Calculated properties

BaSrPb2O6 in No. 123; PBE; density 7.537 g/cc; mean NN distance 2.334 Å; a-axis length 4.327 Å; length of lattice vector c 8.652 Å; mean Pb-site bond distance (CN = 6) 2.164 Å
gamma-magnesium orthogermanate; MS2; hole effective mass mh* harmonically averaged over directions 0.880 m0
La2GaAl2As in No. 44, (001) biaxial strain, ε = +2.4%; PBEsol; atomic volume 23.8 Å3/atom
AlB3N4 in No. 156, (11-20) biaxial strain, ε = +2%; GFN1-xTB (tight binding); me* 1.56 m0
HfNiGe in No. 216, (001)-plane biaxial strain: +2%, cell clamped out of plane; PBE (remark: without LO-TO splitting); highest optical phonon frequency at Γ 224 cm^-1
SnSi3O8 in No. 25, uniaxial [001] strain of +1%; PBE; a-axis length 6.195 Å; unit-cell edge length b 6.204 Å; length of lattice vector c 5.740 Å; density 4.983 g/cc; mean NN distance 1.819 Å; distance from silicon to the closest atom in its first coordination shell 1.718 Å
Ga6P5As in No. 156; HSE06@PBE; calculated electronic band gap 1.67 eV
BiSbTe3 in No. 8; PET-MAD-S 1.6+D3(BJ) (machine-learned potential); ΔHf -0.22 eV/atom
Rb2KAsF6 in Fm-3m; AM05; hole effective mass mh* harmonically averaged over directions 1.960 m0
Nb4AsP3 in No. 9, Cc-type order, 50% pairs of dissimilar atoms; r2SCAN (remark: doubtful: it includes the strain energy of another functional's geometry); ΔHf -1.02 eV/atom
In2PSb in No. 156; PBE+D3(BJ); ΔHf -0.07 eV/atom
HfZrTi2W8 in P3m1, +1.2% biaxial strain in the (0001) plane; PBEsol; electronic DOS in a window of about ±0.4 eV centered on the Fermi energy 0.585 states/eV per atom
cubic calcium zirconate in No. 221; MS2 (remark: doubtful); hole effective mass mh* harmonically averaged over directions 1.295 m0
InGa2P3 in No. 156, (11-20) biaxial strain, ε = -1.2%; PET-OMAD-S (machine-learned potential); E_strained − E_unstrained 2.860 meV atom⁻¹; half-trace of the in-plane stress tensor (compression negative) -1.774 GPa
PbSn4S5 in I4/mmm, on the lattice of PbSn4Se5; vdW-DF; calculated minimum vertical band gap 0.622 eV
Ge9Si in No. 160, (0001) biaxial strain, ε = -2.4%; PBEsol (remark: doubtful: the gap is so narrow that the bands may be crossed or inverted); calculated electronic band gap 0.09 eV